Calculated properties

Formula	Space group	System	Functional	Remark	Isotropic hyperfine parameter a for ²⁷Al [MHz]	²⁷Al dipolar hyperfine coupling b (A∥ = a_iso + 2b) [MHz]
sapphire (Al₂O₃)	-	Hᵢ-Si_Al pair, charge -1, spin 1/2, about C3 symmetry, nucleus: Al with 6 O at 1.88 to 1.96 Å, 3.1 Å from the atom with the most spin	DD-PBE0 on HSE06 geometries	the isotropic part lacks core polarization	-5.41	0.79
wurtzite AlN	P6₃mc, hexagonal	v_Al-C_N pair, charge -1, spin 1/2, about Cs symmetry, nucleus: Al with 4 N at 1.86 to 1.89 Å, 1.89 Å from the atom with the most spin	DD-PBE0 on HSE06 geometries	this charge is never the stable one; the isotropic part lacks core polarization	-24.4	1.14